Simulation summary

| compound | system | functional | remark | mean differential reaction energy over the range from zero to this coverage [eV] |
|---|---|---|---|---|
| Cl adsorbed on clean GaAs(110), coverage 3.0 nm⁻² | reaction Cl(g) → Cl(surface), 1.35 nm² surface cell | rev-vdW-DF2//r2SCAN+rVV10 | r2SCAN+rVV10 missed its lab check on metals; a rebuilt layer, which a real surface needn't reach | -3.14 |